HSE06 predicts that Al6TaV3O16 in P-1 has a largest atomic moment of 1.52 μB, a magnetisation of 0.00 T and a lead of parallel spins over the best other order of -2 meV per magnetic atom.

r2SCAN gives the (110) surface of FeGa in P4/mmm a work function of 4.55 eV.

r2SCAN gives a (110)-oriented surface of MnFe₃PdB₄ in P4₂mc, #105 a work function of 4.87 eV.

r2SCAN gives LaMgNiN₃ in P2₁/m, #11 (remark: the magnetic order is undecided) a largest atomic moment of 0.75 μB, a magnetisation of 0.11 T, a size of the spin polarisation at Fermi level of 99 % and a lead of parallel spins over the best other order of 0.0 meV per magnetic atom.